Computed values

Formula; Symmetry; System; Method; Remark; Result; measured
VHf2SeS5; Cm; at 2 GPa; rVV10+SOC; -; "D(E) averaged from about 0.2 eV below to about 0.2 eV above E_F 0.476 states/eV per atom; max. atomic spin moment m_s 1.138 μ_B; magnitude of the largest atomic orbital magnetic moment 0.022 μ_B"; -
Ag2Te2Se; #12; -; GGA-PBEsol; -; D(E) averaged from about 0.2 eV below to about 0.2 eV above E_F 0.525 states/eV per atom; -
WC-type niobium nitride; #187; -; rMS-RPBEl; -; D(E) averaged from about 0.2 eV below to about 0.2 eV above E_F 0.105 states/eV per atom; -
MnAuCoGe; F-43m; on the lattice of MnRhCoGe; r²SCAN-L; -; "D(E) averaged from about 0.2 eV below to about 0.2 eV above E_F 0.892 states/eV per atom; Fermi velocity averaged over the Fermi surface 3.182 10⁵ m/s; spin polarization ratio near the Fermi energy -50.42 %; max. atomic spin moment m_s 3.522 μ_B"; -
Al2Ag2Y; #139; -; r²SCAN+SOC; -; D(E) averaged from about 0.2 eV below to about 0.2 eV above E_F 0.467 states/eV per atom; -
CoMn5; #189; sheared by +4.5% between the [0001] and [11-20] axes; rSCAN; -; D(E) averaged from about 0.2 eV below to about 0.2 eV above E_F 1.213 states/eV per atom; -
NiCuAl2; P4/mmm; -; optB86b-vdW+SOC; -; D(E) averaged from about 0.2 eV below to about 0.2 eV above E_F 0.215 states/eV per atom; -
NbBaP2; #166; -; OFR2; -; "D(E) averaged from about 0.2 eV below to about 0.2 eV above E_F 0.620 states/eV per atom; Fermi velocity averaged over the Fermi surface 3.642 10⁵ m/s"; -
Ni3Ir5; #119; ε_biax = -2.4% in the (001) plane; HISS+SOC; -; D(E) averaged from about 0.2 eV below to about 0.2 eV above E_F 0.751 states/eV per atom; -
VPrOSe2; #12; ε_biax = -1% in the (001) plane; GGA-PBEsol; -; "D(E) averaged from about 0.2 eV below to about 0.2 eV above E_F 1.760 states/eV per atom; spin polarization ratio near the Fermi energy 97.65 %; max. atomic spin moment m_s 1.893 μ_B; E(ε) − E(0) 2.347 meV atom⁻¹; mean in-plane stress (negative in compression) -2.022 GPa"; -
Pd6FeHf; #123; (001) in-plane biaxial strain of -2.4%, no out-of-plane cell relaxation; GGA-PBEsol; -; "D(E) averaged from about 0.2 eV below to about 0.2 eV above E_F 0.510 states/eV per atom; spin polarization ratio near the Fermi energy -21.19 %; max. atomic spin moment m_s 3.293 μ_B; magnetocrystalline anisotropy per atom (positive favours an easy axis over an easy plane) 0.015 meV atom⁻¹; K_MCA (> 0 for an easy axis) 0.175 MJ/m³; atomic orbital magnetic moment (most magnetic element) 0.079 μ_B"; -
EuBr3 (europium(III) bromide); #63; -; rev-vdW-DF2; -; "D(E) averaged from about 0.2 eV below to about 0.2 eV above E_F 2.107 states/eV per atom; spin polarization ratio near the Fermi energy 93.81 %; max. atomic spin moment m_s 6.268 μ_B"; -
InB4P5; R3m; -; GGA-PBEsol; -; D(E) averaged from about 0.2 eV below to about 0.2 eV above E_F 0.164 states/eV per atom; -
CoGe2 (cobalt digermanide); #139; -; vdW-DF3-opt2; -; "D(E) averaged from about 0.2 eV below to about 0.2 eV above E_F 0.581 states/eV per atom; Fermi velocity averaged over the Fermi surface 4.951 10⁵ m/s; ΔE relative to I4/mcm 323.1 meV atom⁻¹"; -
MnAl (manganese aluminum); #221; [111] axis strained uniaxially by -0.75%; WC; -; "D(E) averaged from about 0.2 eV below to about 0.2 eV above E_F 1.028 states/eV per atom; Fermi velocity averaged over the Fermi surface 2.669 10⁵ m/s; spin polarization ratio near the Fermi energy -82.55 %; max. atomic spin moment m_s 1.816 μ_B; E(ε) − E(0) 0.589 meV atom⁻¹; axial stress under uniaxial loading (tensile positive) -2.055 GPa"; unstrained MnAl (τ, P4/mmm): ordered moment = 1.94 μB (for Mn)
In2Se (indium(I) selenide); #42; P = 6 GPa; TM; -; "D(E) averaged from about 0.2 eV below to about 0.2 eV above E_F 0.284 states/eV per atom; Fermi velocity averaged over the Fermi surface 11.21 10⁵ m/s"; -
AlGa2N2P; #156; P = 5 GPa; r²SCAN; -; D(E) averaged from about 0.2 eV below to about 0.2 eV above E_F 0.068 states/eV per atom; -
Co2Ag2In3Sb3; #156; [1-100] axis strained uniaxially by -1.2%; rev-vdW-DF2; -; "D(E) averaged from about 0.2 eV below to about 0.2 eV above E_F 0.597 states/eV per atom; E(ε) − E(0) 0.411 meV atom⁻¹; axial stress under uniaxial loading (tensile positive) -0.623 GPa"; -
TiCr2Ga5; I4/mmm; -; GGA-PBEsol; not the ground state; "D(E) averaged from about 0.2 eV below to about 0.2 eV above E_F 0.799 states/eV per atom; spin polarization ratio near the Fermi energy 51.90 %; max. atomic spin moment m_s 1.583 μ_B"; -
FeUS3; #63; uniaxial [001] strain of +2.4%, laterally clamped; r²SCAN; doubtful: it relaxed to a cell whose proportions differ from the given one's by over 8%; "D(E) averaged from about 0.2 eV below to about 0.2 eV above E_F 0.174 states/eV per atom; spin polarization ratio near the Fermi energy 50.21 %; max. atomic spin moment m_s 3.457 μ_B; E(ε) − E(0) 3.509 meV atom⁻¹; axial stress under uniaxial loading (tensile positive) 3.455 GPa"; -
RuTi8; #139; P = 12 GPa; SOGGA11; -; D(E) averaged from about 0.2 eV below to about 0.2 eV above E_F 1.727 states/eV per atom; -
ZnPt4Nb2Mg; #166; -; MS-PBEl; -; D(E) averaged from about 0.2 eV below to about 0.2 eV above E_F 0.653 states/eV per atom; -
Ge3Si4C3; R3m; at 3 GPa; GFN1-xTB (tight binding); -; D(E) averaged from about 0.2 eV below to about 0.2 eV above E_F 0.124 states/eV per atom; -
AlNiMg2; #194; -; LDA; -; D(E) averaged from about 0.2 eV below to about 0.2 eV above E_F 0.343 states/eV per atom; -
Au3W; #59; [010] axis strained uniaxially by -0.75%; GGA-PBEsol; -; "D(E) averaged from about 0.2 eV below to about 0.2 eV above E_F 1.087 states/eV per atom; E(ε) − E(0) 0.420 meV atom⁻¹; axial stress under uniaxial loading (tensile positive) -1.122 GPa"; -
InPt2Ca2; #71; -; HISS+SOC; -; D(E) averaged from about 0.2 eV below to about 0.2 eV above E_F 0.344 states/eV per atom; -
BaMgAl3; I-4m2; -; LDA; -; D(E) averaged from about 0.2 eV below to about 0.2 eV above E_F 0.354 states/eV per atom; -
Ti4CoAl3; Cm; +1% biaxial strain in the (001) plane, other dimensions held; GGA-PBEsol; -; "D(E) averaged from about 0.2 eV below to about 0.2 eV above E_F 0.955 states/eV per atom; E(ε) − E(0) 2.588 meV atom⁻¹; mean in-plane stress (negative in compression) 2.693 GPa"; -
Ru5TaSi4; #123; -; optB88-vdW; -; D(E) averaged from about 0.2 eV below to about 0.2 eV above E_F 0.375 states/eV per atom; -
BaIrGeO6; P312; +2% biaxial strain in the (0001) plane; LDA+SOC; -; "D(E) averaged from about 0.2 eV below to about 0.2 eV above E_F 0.600 states/eV per atom; max. atomic spin moment m_s 0.320 μ_B; magnitude of the largest atomic orbital magnetic moment 0.113 μ_B"; -
ZnPt2Ge2; #164; -; TM; doubtful: the cell isn't fully relaxed; D(E) averaged from about 0.2 eV below to about 0.2 eV above E_F 0.411 states/eV per atom; -
CoMgK2H6; #164; -; GAM; -; D(E) averaged from about 0.2 eV below to about 0.2 eV above E_F 0.334 states/eV per atom; -